isolated neutral C–V atom pair, lowest electronic state found, the interaction energy over the bare nuclei's repulsion by scalar-relativistic r2SCAN (remark: not checked against measurements; r2SCAN's free V atom has a configuration that isn't the lowest in CCSD(T)) -> interatomic screening function at 1.2 Å separation 0.000917, interatomic screening function at 1.3 Å separation -0.000907, interatomic screening function at 1.4 Å separation -0.00209
isolated neutral Xe–Ta atom pair, lowest electronic state found, the interaction energy over the bare nuclei's repulsion by scalar-relativistic r2SCAN (remark: not checked against measurements) -> interatomic screening function at 0.4 Å separation 0.0596, interatomic screening function at 0.45 Å separation 0.0463, interatomic screening function at 0.5 Å separation 0.0367, interatomic screening function at 0.6 Å separation 0.0242, interatomic screening function at 0.7 Å separation 0.0162, interatomic screening function at 0.8 Å separation 0.0110
an isolated pair of neutral V and Cr atoms, lowest electronic state found, the interaction energy over the bare nuclei's repulsion by scalar-relativistic r2SCAN (remark: not checked against measurements) -> interatomic screening function at 0.5 Å separation 0.0647, interatomic screening function at 0.6 Å separation 0.0397, interatomic screening function at 0.7 Å separation 0.0244
isolated neutral Pd–La atom pair, lowest electronic state found, the interaction energy over the bare nuclei's repulsion by scalar-relativistic r2SCAN (remark: not checked against measurements; r2SCAN's free La atom has a configuration that isn't the lowest in CCSD(T)) -> interatomic screening function at 1.1 Å separation 0.00463, interatomic screening function at 1.2 Å separation 0.00308, interatomic screening function at 1.3 Å separation 0.00203, interatomic screening function at 1.4 Å separation 0.00131, interatomic screening function at 1.5 Å separation 0.000813, interatomic screening function at 1.6 Å separation 0.000465
an isolated pair of neutral Cr and Bi atoms, lowest electronic state found, the interaction energy over the bare nuclei's repulsion by scalar-relativistic r2SCAN (remark: not checked against measurements) -> interatomic screening function at 0.3 Å separation 0.115, interatomic screening function at 0.35 Å separation 0.0890, interatomic screening function at 0.4 Å separation 0.0695, interatomic screening function at 0.45 Å separation 0.0554, interatomic screening function at 0.5 Å separation 0.0448, interatomic screening function at 0.6 Å separation 0.0295
isolated neutral Be–Hg atom pair, lowest electronic state found, the interaction energy over the bare nuclei's repulsion by scalar-relativistic r2SCAN (remark: not checked against measurements) -> interatomic screening function at 0.45 Å separation 0.0705, interatomic screening function at 0.5 Å separation 0.0579, interatomic screening function at 0.6 Å separation 0.0404, interatomic screening function at 0.7 Å separation 0.0289, interatomic screening function at 0.8 Å separation 0.0205, interatomic screening function at 0.9 Å separation 0.0144
isolated neutral S–Ca atom pair, lowest electronic state found, the interaction energy over the bare nuclei's repulsion by scalar-relativistic r2SCAN (remark: not checked against measurements) -> interatomic screening function at 0.45 Å separation 0.0972, interatomic screening function at 0.5 Å separation 0.0812, interatomic screening function at 0.6 Å separation 0.0594, interatomic screening function at 0.7 Å separation 0.0455, interatomic screening function at 0.8 Å separation 0.0344, interatomic screening function at 0.9 Å separation 0.0248
an isolated pair of neutral Co and Pt atoms, lowest electronic state found, the interaction energy over the bare nuclei's repulsion by scalar-relativistic r2SCAN (remark: not checked against measurements) -> interatomic screening function at 0.8 Å separation 0.0111, interatomic screening function at 0.9 Å separation 0.00729
isolated neutral Co–Os atom pair, lowest electronic state found, the interaction energy over the bare nuclei's repulsion by scalar-relativistic r2SCAN (remark: not checked against measurements; r2SCAN's free Co atom has a configuration that isn't the lowest in CCSD(T); lacks spin-orbit coupling, which matters here) -> interatomic screening function at 1 Å separation 0.00457, interatomic screening function at 1.1 Å separation 0.00295, interatomic screening function at 1.2 Å separation 0.00186, interatomic screening function at 1.3 Å separation 0.00114, interatomic screening function at 1.4 Å separation 0.000676, interatomic screening function at 1.5 Å separation 0.000374
isolated neutral Al–Co atom pair, lowest electronic state found, the interaction energy over the bare nuclei's repulsion by scalar-relativistic r2SCAN (remark: not checked against measurements) -> interatomic screening function at 0.15 Å separation 0.350, interatomic screening function at 0.2 Å separation 0.267, interatomic screening function at 0.25 Å separation 0.213, interatomic screening function at 0.3 Å separation 0.168, interatomic screening function at 0.35 Å separation 0.132, interatomic screening function at 0.4 Å separation 0.105
isolated neutral O–Kr atom pair, lowest electronic state found, the interaction energy over the bare nuclei's repulsion by scalar-relativistic r2SCAN (remark: not checked against measurements) -> interatomic screening function at 0.15 Å separation 0.348, interatomic screening function at 0.2 Å separation 0.269, interatomic screening function at 0.25 Å separation 0.217, interatomic screening function at 0.3 Å separation 0.172, interatomic screening function at 0.35 Å separation 0.137, interatomic screening function at 0.4 Å separation 0.110
an isolated pair of neutral Zr and Ru atoms, lowest electronic state found, the interaction energy over the bare nuclei's repulsion by scalar-relativistic r2SCAN (remark: not checked against measurements) -> interatomic screening function at 0.7 Å separation 0.0237, interatomic screening function at 0.8 Å separation 0.0162, interatomic screening function at 0.9 Å separation 0.0108
an isolated pair of neutral In atoms, lowest electronic state found, the interaction energy over the bare nuclei's repulsion by scalar-relativistic r2SCAN (remark: not checked against measurements) -> interatomic screening function at 2.4 Å separation -5.59e-05, interatomic screening function at 2.6 Å separation -9.02e-05
an isolated pair of neutral He and N atoms, lowest electronic state found, the interaction energy over the bare nuclei's repulsion by scalar-relativistic r2SCAN (remark: not checked against measurements) -> interatomic screening function at 0.25 Å separation 0.327, interatomic screening function at 0.3 Å separation 0.262, interatomic screening function at 0.35 Å separation 0.209, interatomic screening function at 0.4 Å separation 0.165, interatomic screening function at 0.45 Å separation 0.130, interatomic screening function at 0.5 Å separation 0.102
isolated neutral H–Ba atom pair, lowest electronic state found, the interaction energy over the bare nuclei's repulsion by scalar-relativistic r2SCAN (remark: not checked against measurements) -> interatomic screening function at 0.25 Å separation 0.231, interatomic screening function at 0.3 Å separation 0.187, interatomic screening function at 0.35 Å separation 0.153, interatomic screening function at 0.4 Å separation 0.127, interatomic screening function at 0.45 Å separation 0.108, interatomic screening function at 0.5 Å separation 0.0925
isolated neutral Sn–Sb atom pair, lowest electronic state found, the interaction energy over the bare nuclei's repulsion by scalar-relativistic r2SCAN (remark: not checked against measurements) -> interatomic screening function at 1.4 Å separation 0.00194, interatomic screening function at 1.5 Å separation 0.00136, interatomic screening function at 1.6 Å separation 0.000935, interatomic screening function at 1.8 Å separation 0.000389, interatomic screening function at 2 Å separation 8.94e-05, interatomic screening function at 2.2 Å separation -6.62e-05
an isolated pair of neutral V and Tc atoms, lowest electronic state found, the interaction energy over the bare nuclei's repulsion by scalar-relativistic r2SCAN (remark: not checked against measurements) -> interatomic screening function at 0.6 Å separation 0.0394, interatomic screening function at 0.7 Å separation 0.0257, interatomic screening function at 0.8 Å separation 0.0163
isolated neutral Li–B atom pair, lowest electronic state found, the interaction energy over the bare nuclei's repulsion by scalar-relativistic r2SCAN (remark: not checked against measurements) -> interatomic screening function at 0.05 Å separation 0.763, interatomic screening function at 0.07 Å separation 0.692, interatomic screening function at 0.1 Å separation 0.608, interatomic screening function at 0.125 Å separation 0.552, interatomic screening function at 0.15 Å separation 0.504, interatomic screening function at 0.2 Å separation 0.423
isolated neutral C–Nb atom pair, lowest electronic state found, the interaction energy over the bare nuclei's repulsion by scalar-relativistic r2SCAN (remark: not checked against measurements) -> interatomic screening function at 0.125 Å separation 0.400, interatomic screening function at 0.15 Å separation 0.347, interatomic screening function at 0.2 Å separation 0.271, interatomic screening function at 0.25 Å separation 0.219, interatomic screening function at 0.3 Å separation 0.175, interatomic screening function at 0.35 Å separation 0.139
an isolated pair of neutral Si and Ge atoms, lowest electronic state found, the interaction energy over the bare nuclei's repulsion by scalar-relativistic r2SCAN (remark: not checked against measurements) -> interatomic screening function at 0.5 Å separation 0.0689, interatomic screening function at 0.6 Å separation 0.0474, interatomic screening function at 0.7 Å separation 0.0314, interatomic screening function at 0.8 Å separation 0.0211, interatomic screening function at 0.9 Å separation 0.0146, interatomic screening function at 1 Å separation 0.0103
isolated neutral Na–Ru atom pair, lowest electronic state found, the interaction energy over the bare nuclei's repulsion by scalar-relativistic r2SCAN (remark: not checked against measurements) -> interatomic screening function at 0.5 Å separation 0.0685, interatomic screening function at 0.6 Å separation 0.0453, interatomic screening function at 0.7 Å separation 0.0314, interatomic screening function at 0.8 Å separation 0.0225, interatomic screening function at 0.9 Å separation 0.0164, interatomic screening function at 1 Å separation 0.0119
an isolated pair of neutral Zn and W atoms, lowest electronic state found, the interaction energy over the bare nuclei's repulsion by scalar-relativistic r2SCAN (remark: not checked against measurements; lacks spin-orbit coupling, which matters here) -> interatomic screening function at 1.6 Å separation 0.000601, interatomic screening function at 1.8 Å separation 0.000280, interatomic screening function at 2 Å separation 9.84e-05, interatomic screening function at 2.2 Å separation 3.4e-06, interatomic screening function at 2.4 Å separation -4.14e-05
isolated neutral Ne–I atom pair, lowest electronic state found, the interaction energy over the bare nuclei's repulsion by scalar-relativistic r2SCAN (remark: not checked against measurements) -> interatomic screening function at 0.5 Å separation 0.0675, interatomic screening function at 0.6 Å separation 0.0468, interatomic screening function at 0.7 Å separation 0.0338, interatomic screening function at 0.8 Å separation 0.0245, interatomic screening function at 0.9 Å separation 0.0172, interatomic screening function at 1 Å separation 0.0119
isolated neutral Al–Re atom pair, lowest electronic state found, the interaction energy over the bare nuclei's repulsion by scalar-relativistic r2SCAN (remark: not checked against measurements; lacks spin-orbit coupling, which matters here) -> interatomic screening function at 1.5 Å separation 0.00129, interatomic screening function at 1.6 Å separation 0.000807, interatomic screening function at 1.8 Å separation 0.000183, interatomic screening function at 2 Å separation -0.000142, interatomic screening function at 2.2 Å separation -0.000279
an isolated pair of neutral He and Cl atoms, lowest electronic state found, the interaction energy over the bare nuclei's repulsion by scalar-relativistic r2SCAN (remark: not checked against measurements) -> interatomic screening function at 2 Å separation 0.00139, interatomic screening function at 2.2 Å separation 0.000693, interatomic screening function at 2.4 Å separation 0.000329, interatomic screening function at 2.6 Å separation 0.000148
an isolated pair of neutral He and Sr atoms, lowest electronic state found, the interaction energy over the bare nuclei's repulsion by scalar-relativistic r2SCAN (remark: not checked against measurements) -> interatomic screening function at 2.2 Å separation 0.00123, interatomic screening function at 2.4 Å separation 0.000957, interatomic screening function at 2.6 Å separation 0.000781, interatomic screening function at 2.8 Å separation 0.000646, interatomic screening function at 3 Å separation 0.000530, interatomic screening function at 3.25 Å separation 0.000405
isolated neutral Sr–Ru atom pair, lowest electronic state found, the interaction energy over the bare nuclei's repulsion by scalar-relativistic r2SCAN (remark: not checked against measurements) -> interatomic screening function at 1.4 Å separation 0.00148, interatomic screening function at 1.5 Å separation 0.000909, interatomic screening function at 1.6 Å separation 0.000520, interatomic screening function at 1.8 Å separation 0.000109, interatomic screening function at 2 Å separation -6.46e-05, interatomic screening function at 2.2 Å separation -0.000123
an isolated pair of neutral K and Y atoms, lowest electronic state found, the interaction energy over the bare nuclei's repulsion by scalar-relativistic r2SCAN (remark: not checked against measurements) -> interatomic screening function at 2 Å separation 0.000791, interatomic screening function at 2.2 Å separation 0.000435, interatomic screening function at 2.4 Å separation 0.000229, interatomic screening function at 2.6 Å separation 9.73e-05, interatomic screening function at 2.8 Å separation 8.69e-06, interatomic screening function at 3 Å separation -4.9e-05
isolated neutral Sn–Hf atom pair, lowest electronic state found, the interaction energy over the bare nuclei's repulsion by scalar-relativistic r2SCAN (remark: not checked against measurements; lacks spin-orbit coupling, which matters here) -> interatomic screening function at 1.1 Å separation 0.00375, interatomic screening function at 1.2 Å separation 0.00270, interatomic screening function at 1.3 Å separation 0.00194, interatomic screening function at 1.4 Å separation 0.00138, interatomic screening function at 1.5 Å separation 0.000975, interatomic screening function at 1.6 Å separation 0.000679
isolated neutral Ti–Te atom pair, lowest electronic state found, the interaction energy over the bare nuclei's repulsion by scalar-relativistic r2SCAN (remark: not checked against measurements) -> interatomic screening function at 0.6 Å separation 0.0386, interatomic screening function at 0.7 Å separation 0.0264, interatomic screening function at 0.8 Å separation 0.0189, interatomic screening function at 0.9 Å separation 0.0141
an isolated pair of neutral Cr and Ga atoms, lowest electronic state found, the interaction energy over the bare nuclei's repulsion by scalar-relativistic r2SCAN (remark: not checked against measurements) -> interatomic screening function at 2 Å separation 5.68e-05, interatomic screening function at 2.2 Å separation -0.000106, interatomic screening function at 2.4 Å separation -0.000210
isolated neutral S–Ba atom pair, lowest electronic state found, the interaction energy over the bare nuclei's repulsion by scalar-relativistic r2SCAN (remark: not checked against measurements) -> interatomic screening function at 0.25 Å separation 0.179, interatomic screening function at 0.3 Å separation 0.142, interatomic screening function at 0.35 Å separation 0.112, interatomic screening function at 0.4 Å separation 0.0894, interatomic screening function at 0.45 Å separation 0.0731, interatomic screening function at 0.5 Å separation 0.0609